crystal & case & functional & remark & result \\
\hline
a-In–Ga–Zn–O with cation ratio In:Ga:Zn = 1:4:1 & Zn atom (bonded to 5 O; 3.76 Å from the defect) at an O vacancy (charge 0; the missing O was bonded to 1 In and 2 Ga; nearest metals Ga at 1.6 Å, Ga at 1.7 Å, In at 2.0 Å, Ga at 3.0 Å and Ga at 3.3 Å) & HSE06 on r2SCAN geometries & such values missed their lab check; a learned potential made the glass; the sign means little, as η is near 1 & ⁶⁷Zn quadrupolar coupling constant C_Q -27.2 MHz \\
AlHF$_{2}$(ads) → AlF$_{2}$(ads) + H(ads) on NiAl(110) with mixed Al/Ni termination & - & harmonic transition-state theory on RPBE//rev-vdW-DF2 & - & log10(k$_{f}$/s⁻¹) at 200 °C 13.0; log10(k$_{f}$/s⁻¹) at 300 °C 13.0; log10(k$_{f}$/s⁻¹) at 400 °C 13.1; base-10 logarithm of the per-site reverse rate constant in s⁻¹ at 300 °C and unit coverages 11.5; log10 of the probability of reaction per surface impingement from the gas at 300 °C 0.0 \\
clean TiN(100) surface & HfCl4 adsorbed on a full inhibitor layer of pyridine (bound by pyridine → C5H4N* + ½ H2; 4.5 per nm²), less one molecule per cell,, slab cell with a surface area of 1.78 nm² & optB88-vdW//r2SCAN+rVV10 & not checked against measurements & molecular ΔE$_{ads}$ (negative for binding) -0.99 eV \\
clean Cu(111) & ordered monolayer of the alkyne C20H38 (R-C≡CH → RCC* + ½ H2, R = octadecyl) & rev-vdW-DF2 & not checked against measurements; a small difference, which magnifies errors & differential reaction energy per molecule from 3.64 to 4.55 molecules/nm² (negative = favorable) -2.0 eV; differential reaction energy per molecule from 4.55 to 5.21 molecules/nm² (negative = favorable) -2.1 eV \\
an extra Mg atom in amorphous Ta36Si14N50 & relaxed from the largest voids, mean over sites & RPBE on r2SCAN geometries & not checked against measurements; a learned potential made the glass; the glass settled further at some sites & solution energy with bulk magnesium as the reference state -0.54 eV \\
a free-standing (100) film of 6 cation layers cut from rutile (P42/mnm) TiO2 & at -2% biaxial strain, bare & r2SCAN+rVV10 & not checked against measurements & distance between cation planes 1 and 2, counting inward from the surface (average of top and bottom faces) 2.267 angstrom; distance between cation planes 2 and 3, counting inward from the surface (average of top and bottom faces) 2.401 angstrom; distance between cation planes 3 and 4, counting inward from the surface (average of top and bottom faces) 2.316 angstrom \\
cleavage of the Si–N bond of the silicon nitride cluster model SiF$_{3}$-NHSiH$_{3}$ by HCl in aqueous solution & microsolvated by 3 additional H2O, c(preassociated etchant) = 1 mol/L, associative path & DLPNO-CCSD(T)/CBS//B3LYP-D4 plus ωB97M-V/SMD solvation & this method missed its lab check & Gibbs energy ΔG of the post-reactive complex relative to the reactants at infinite separation (25 °C) -24.0 kJ mol⁻¹ \\
t-phase HfO$_{2}$ (space group P42/nmc) with 6.25 cation% Si & epitaxial constraint: polar phase (111), biaxial strain -3%, orientation of lowest energy for this phase, 1 SQS, Hf$_{30}$Si$_{2}$O$_{64}$ & r2SCAN+rVV10 & this method missed its lab check; the tetragonal cell is distorted, and is tetragonal only on average & mean static dielectric constant at fixed strain 21.3; clamped static out-of-plane κ for a fourfold axis about 55° to the film normal 19.3; lowest eigenvalue of the clamped static dielectric tensor 17.2; ε$_{2}$^S (static, ε$_{1}$^S ≤ ε$_{2}$^S ≤ ε$_{3}$^S, principal values) 19.6; highest principal component of the static clamped-strain permittivity 27.0 \\
amorphous In-Ga-O with In:Ga = 1:1 & O atom (bonded to 1 In and 2 Ga at 1.84 to 2.08 Å), undefected host, quenched structure no. 4 & LAK on r2SCAN geometries & such values missed their lab check; a learned potential made the glass & C_Q (e²qQ/h) of ¹⁷O 5.11 MHz \\
adsorbed CHCCHCO on Si-terminated CoSi$_{2}$(111) & - & rev-vdW-DF2 & - & closest C(ads)–Si(surf) contact 1.87 angstrom; closest C(ads)–Co(surf) contact 2.01 angstrom; closest O(ads)–Si(surf) contact 1.73 angstrom; d_C–H of the adsorbed species 1.10 angstrom; largest C-C bond length inside the adsorbate 1.45 angstrom; d_C–O of the adsorbed species 1.38 angstrom \\
Mo(NH$_{2}$)Br* decomposition to Mo(NH$_{2}$)* + Br* over Mo/N-terminated β-Mo$_{2}$N(001) & - & rev-vdW-DF2 & this method puts whole depositions too far uphill; the program warned about an electronic state & energy change of the surface reaction, each species adsorbed on its own 0.44 eV \\
freestanding (211)-oriented antipolar Pbca HfO$_{2}$ thin film with a thickness of 5 cation layers & reference cell for hkl: 10.0 × 5.2 × 5.0 Å, adsorbate loading per face: 8 H$_{2}$O per 89 Å² & r2SCAN+rVV10 & not checked against measurements & ⟨d$_{M}$–O⟩ for surface μ_3-O 2.12 angstrom; average Bader charge on surface O atoms bonded to 3 cations -1.32 e; ⟨d$_{M}$–O⟩ for surface μ_4-O 2.15 angstrom; average Bader charge on surface O atoms bonded to 4 cations -1.33 e; average bond length of surface OH bonded to 1 metal atom 2.14 angstrom; mean net Bader charge of OH attached to 1 cation at the surface -0.69 e \\